Simulation summary

Crystal  Space group  Case  measured  Method  Remark  Electron affinity [eV]
(110) rock-salt lithium chloride surface  -  8.9 Å slab  -  DFT-r2SCAN  -  1.15
(10-10) wurtzite cadmium monosulfide surface  -  14.5 Å slab  CdS (P63mc): electron affinity 4.5 eV (approximate value)  PBE0@PBE  -  4.05
(11-20) SrCd2Sb2 surface  P-3m1, trigonal  7.1 Å slab  -  DFT-PBEsol  -  3.63
GeSi3  R3m  (11-20) surface, 5.8 Å film, hydrogen-capped  -  PW91  -  3.36
Na2Te (disodium telluride)  Fm-3m, cubic  (111) face, 4.1 Å slab  -  revPBE  -  1.64
(10-10) wurtzite boron nitride surface  -  11.0 Å slab  BN (cubic, F-43m): electron affinity -0.3 eV  HSEsol  -  2.08
(001) Rb2CaH4 surface  I4/mmm, tetragonal  14.6 Å slab  -  HSE06@PBE  -  0.63
shcherbinaite (divanadium pentoxide)  -  (010) face, 17.3 Å slab  V2O5 (Pmmn): electron affinity 6.46 eV  DFT-PBEsol  -  5.61
HfTiO4 (hafnium titanate)  P2_12_12, orthorhombic  (010) face, 7.6 Å slab  -  HSEsol  -  3.43
(100) SiGe surface  Iba2, orthorhombic  6.8 Å film with H-terminated surfaces  -  DFT-PBE  -  3.71
Ta2O5  Pmmn  (010) surface, 6.5 Å film  Ta2O5 (phase not stated): electron affinity 3.3 eV  HSE06@PBE  -  3.01
orthorhombic MgSiN2  Pna21  (010) surface, 16.2 Å film  -  HSE06@PBE  -  2.13
Mg2Hg2ZnTe5  Cm  (010) surface, 6.8 Å film  -  DFT-r2SCAN  -  3.64
rhombohedral moly disulfide  -  2D sheet, 2L  MoS2 (P63/mmc): electron affinity 4 eV  PBE+D3(BJ)  doubtful  4.19
(11-20) CdPbSTe surface  R3m, rhombohedral  8.4 Å slab  -  DFT (LDA)  -  4.04
CrI2Cl  -  2D sheet  -  WC  -  4.72
Sc2O3 (scandium sesquioxide)  P-3m1, trigonal  (0001) face, 16.6 Å slab  -  DFT-PBEsol  -  3.24
NaBH4  P42/nmc  (001) surface, 8.7 Å film  -  DFT (LDA)  -  0.87
SnPS3  R-3, rhombohedral  2D sheet, 2L  -  rev-vdW-DF2  -  4.30
(001) scheelite-type hafnium(IV) silicate surface  I4_1/a, tetragonal  10.5 Å slab  -  DFT-PBEsol  -  2.87
MgHgZn2S4  P3m1  (11-20) surface, 5.9 Å film  -  HSE06@PBE  -  3.56
BaPbSn2O6  I-42m  (100) surface, 5.8 Å film  -  DFT-PBEsol  -  3.05
AlGaCl6  C2, monoclinic  2D sheet, 2L  -  DFT-r2SCAN  -  3.91
ZrSn2Se5S  -  2D sheet  -  DFT-PBE  -  5.46